NiPdPtAl (Pmmm)
functional: r2SCAN
plasma frequency: 4.56 eV
root mean square (RMS) electron velocity on the Fermi surface: 4.42 ×10⁵ m/s
ρ0 × λ: 12.2 ×10⁻¹⁶ Ω m²
lowest Drude plasma frequency: 4.16 eV
Drude plasma energy (maximum over directions): 5.18 eV
ρ0λ along the best axis: 9.95 ×10⁻¹⁶ Ω m²

Sc5ZrAl6 (Immm)
functional: r2SCAN
plasma frequency: 2.82 eV
root mean square (RMS) electron velocity on the Fermi surface: 3.62 ×10⁵ m/s
ρ0 × λ: 24.9 ×10⁻¹⁶ Ω m²
lowest Drude plasma frequency: 2.42 eV
Drude plasma energy (maximum over directions): 3.05 eV
ρ0λ along the best axis: 21.8 ×10⁻¹⁶ Ω m²

MgFeGa4 (Pmma)
functional: r2SCAN
plasma frequency: 3.03 eV
root mean square (RMS) electron velocity on the Fermi surface: 4.84 ×10⁵ m/s
ρ0 × λ: 28.2 ×10⁻¹⁶ Ω m²
lowest Drude plasma frequency: 2.12 eV
Drude plasma energy (maximum over directions): 3.97 eV
ρ0λ along the best axis: 16.5 ×10⁻¹⁶ Ω m²

Ti₄C₃As (P6₃/mmc)
functional: r2SCAN
plasma frequency: 3.33 eV
root mean square (RMS) electron velocity on the Fermi surface: 3.28 ×10⁵ m/s
ρ0 × λ: 16.3 ×10⁻¹⁶ Ω m²
lowest Drude plasma frequency: 3.29 eV
Drude plasma energy (maximum over directions): 3.35 eV
ρ0λ along the best axis: 15.9 ×10⁻¹⁶ Ω m²

Ag₂IrMg₃ (Cmmm)
functional: r2SCAN
plasma frequency: 5.47 eV
root mean square (RMS) electron velocity on the Fermi surface: 7.87 ×10⁵ m/s
ρ0 × λ: 13.9 ×10⁻¹⁶ Ω m²
lowest Drude plasma frequency: 5.35 eV
Drude plasma energy (maximum over directions): 5.59 eV
ρ0λ along the best axis: 13.0 ×10⁻¹⁶ Ω m²

Al₃CuPt₄La₂ (P-4m2)
functional: r2SCAN
plasma frequency: 4.09 eV
root mean square (RMS) electron velocity on the Fermi surface: 4.37 ×10⁵ m/s
ρ0 × λ: 13.7 ×10⁻¹⁶ Ω m²
lowest Drude plasma frequency: 2.60 eV
Drude plasma energy (maximum over directions): 4.66 eV
ρ0λ along the best axis: 10.5 ×10⁻¹⁶ Ω m²

Ga₂Ni₉Sb (P4/mmm)
functional: r2SCAN
plasma frequency: 1.72 eV
root mean square (RMS) electron velocity on the Fermi surface: 1.72 ×10⁵ m/s
ρ0 × λ: 32.3 ×10⁻¹⁶ Ω m²
lowest Drude plasma frequency: 0.84 eV
Drude plasma energy (maximum over directions): 2.03 eV
ρ0λ along the best axis: 23.3 ×10⁻¹⁶ Ω m²

In₂Mg₅ (Cmcm)
functional: r2SCAN
plasma frequency: 6.23 eV
root mean square (RMS) electron velocity on the Fermi surface: 9.70 ×10⁵ m/s
ρ0 × λ: 13.7 ×10⁻¹⁶ Ω m²
lowest Drude plasma frequency: 5.14 eV
Drude plasma energy (maximum over directions): 6.78 eV
ρ0λ along the best axis: 11.8 ×10⁻¹⁶ Ω m²